Simulation summary

We ran SOGGA on neutral S_i in NbWMoS6 [P3m1] (36-atom cell) (remark: doubtful: the cell, or its vacuum, may be too small for this result) and found that its density of states N(E) averaged over approximately EF ± 0.4 eV is 0.307 states/eV per atom.

When C_N (next to 1 Hf and 5 Zr) in Hf2Zr3NbN6 [P4mm] (16.7% C) is calculated with LDA, the density of states N(E) averaged over approximately EF ± 0.4 eV is 0.292 states/eV per atom.

When a neutral Co-on-Pd antisite in Sc3Co2Pd [P4/mmm] (24-atom cell) is calculated with HSE06, the density of states N(E) averaged over approximately EF ± 0.4 eV is 0.336 states/eV per atom, the spin polarisation in the vicinity of the Fermi level is 31.68 %, the total magnetic moment per cell is 3.193 Bohr magnetons and the largest local magnetic moment (spin contribution) is 1.600 Bohr magnetons.

When ScCu5 [P6/mmm] is calculated with HISS, the density of states N(E) averaged over approximately EF ± 0.4 eV is 0.370 states/eV per atom.

When As substituting for Al in purple plague (AuAl2) [Fm-3m] (1 in 16) is calculated with r2SCAN-L, the density of states N(E) averaged over approximately EF ± 0.4 eV is 0.284 states/eV per atom.

We ran PBEsol on a neutral Ga-on-Pt antisite (4-fold site) in Sr2IrPt3Ga4 [P-4m2] (30-atom cell) (remark: doubtful: it relaxed to a cell whose proportions differ from the given one's by over 8%) and found that its density of states N(E) averaged over approximately EF ± 0.4 eV is 0.475 states/eV per atom.

When MgHf4InC2 [P-6m2] is calculated with r2SCAN+SOC, the density of states N(E) averaged over approximately EF ± 0.4 eV is 0.420 states/eV per atom.

When a neutral C interstitial in TiTe [P4/nmm] (32-atom cell) is calculated with HSE06+D3(BJ), the density of states N(E) averaged over approximately EF ± 0.4 eV is 0.491 states/eV per atom.

We ran PBEsol on a neutral Mg vacancy (8-fold site) in Mg3Pd4Al2 [P-3m1] (36-atom cell) and found that its density of states N(E) averaged over approximately EF ± 0.4 eV is 0.390 states/eV per atom.

When Y4BiTe3 [Cmmm] is calculated with LDA (VWN), the density of states N(E) averaged over approximately EF ± 0.4 eV is 0.537 states/eV per atom.

When neutral In_Rh in Rh2NiInB [P4/mmm] (30-atom cell) is calculated with r2SCAN, the density of states N(E) averaged over approximately EF ± 0.4 eV is 0.412 states/eV per atom.

When As_S (site 6 of 7) in ordered WVS3.5Se0.5 [P3m1] (1 in 21) is calculated with r2SCAN+D3(BJ), the density of states N(E) averaged over approximately EF ± 0.4 eV is 0.239 states/eV per atom, the spin polarisation in the vicinity of the Fermi level is 7.76 %, the total magnetic moment per cell is 5.049 Bohr magnetons and the largest local magnetic moment (spin contribution) is 1.072 Bohr magnetons.

We ran r2SCAN on As_Sn in Ag2La4HgSn [Pmmm] (1 in 4) and found that its density of states N(E) averaged over approximately EF ± 0.4 eV is 0.895 states/eV per atom.

When a neutral Ge vacancy in Cu7Ge [Fm-3m] (32-atom cell) is calculated with r2SCAN+SOC, the density of states N(E) averaged over approximately EF ± 0.4 eV is 0.307 states/eV per atom.

We ran r2SCAN+SOC on AuCu5Sn5Bi [P1] and found that its density of states N(E) averaged over approximately EF ± 0.4 eV is 0.361 states/eV per atom.

We ran r2SCAN on Ca_Pd in δ-Pd2Al3 [P-3m1] (1 in 18) and found that its density of states N(E) averaged over approximately EF ± 0.4 eV is 0.235 states/eV per atom.

We ran r2SCAN+rVV10 on Pt_Co in Ti2Co6B [Fm-3m] (1 in 24) (remark: doubtful) and found that its density of states N(E) averaged over approximately EF ± 0.4 eV is 0.382 states/eV per atom, its spin polarisation in the vicinity of the Fermi level is -46.07 %, its total magnetic moment per cell is 10.79 Bohr magnetons and its largest local magnetic moment (spin contribution) is 0.865 Bohr magnetons.

When Ga substituting for In (site 1 of 2) in In4BSb5 [Cm] (1 in 12) is calculated with HSE06, the density of states N(E) averaged over approximately EF ± 0.4 eV is 0.028 states/eV per atom.

When neutral H_i in Ta3Mo2 [I4/mmm] (25-atom cell) is calculated with r2SCAN+SOC, the density of states N(E) averaged over approximately EF ± 0.4 eV is 0.778 states/eV per atom.

When neutral Te_i in Ag3Te [C2/m] (32-atom cell) is calculated with PBEsol, the density of states N(E) averaged over approximately EF ± 0.4 eV is 0.279 states/eV per atom.

We ran r2SCAN on Au substituting for Nb in Nb2GaC MAX phase [P63/mmc] (1 in 16) and found that its density of states N(E) averaged over approximately EF ± 0.4 eV is 0.394 states/eV per atom.

We ran HSE06 on Ti2Si3 [P63/mmc] and found that its density of states N(E) averaged over approximately EF ± 0.4 eV is 0.371 states/eV per atom.

We ran OFR2 on Ti_Si in 1T-SiTe2 (1 in 9) and found that its density of states N(E) averaged over approximately EF ± 0.4 eV is 0.481 states/eV per atom.

When C_B in LaCoBN [P4/nmm] (1 in 8) is calculated with HSE06, the density of states N(E) averaged over approximately EF ± 0.4 eV is 0.073 states/eV per atom.

We ran MVS on Mo6CoRh [Pm-3] and found that its density of states N(E) averaged over approximately EF ± 0.4 eV is 0.989 states/eV per atom, its spin polarisation in the vicinity of the Fermi level is -10.38 % and its largest local magnetic moment (spin contribution) is 1.922 Bohr magnetons.

When neutral H_i in Ge7Si4C [Cm] (36-atom cell) is calculated with r2SCAN+SOC, the density of states N(E) averaged over approximately EF ± 0.4 eV is 0.098 states/eV per atom.

When neutral V_Zr in ordered ZrW0.5Mo1.5 [R-3m] (24-atom cell) is calculated with vdW-DF3-opt1, the density of states N(E) averaged over approximately EF ± 0.4 eV is 0.848 states/eV per atom.

We ran HSE06 on IrNiO4 [I41md] and found that its density of states N(E) averaged over approximately EF ± 0.4 eV is 0.198 states/eV per atom, its spin polarisation in the vicinity of the Fermi level is 39.61 % and its largest local magnetic moment (spin contribution) is 1.156 Bohr magnetons.

We ran GAM on Ta5Si3N [P63/mcm] and found that its density of states N(E) averaged over approximately EF ± 0.4 eV is 0.365 states/eV per atom.

When Ga_Pt (4-fold site) in La2IrPt3Si4 [P-4m2] (1 in 12) is calculated with r2SCAN+rVV10, the density of states N(E) averaged over approximately EF ± 0.4 eV is 0.438 states/eV per atom.

We ran r2SCAN+SOC on Al substituting for Si in TiNb2Si2 [P4/mbm] (1 in 12) and found that its density of states N(E) averaged over approximately EF ± 0.4 eV is 0.305 states/eV per atom.

We ran PBEsol on Zr_Sr in SrAg5 [F-43m] (1 in 4) and found that its density of states N(E) averaged over approximately EF ± 0.4 eV is 0.443 states/eV per atom.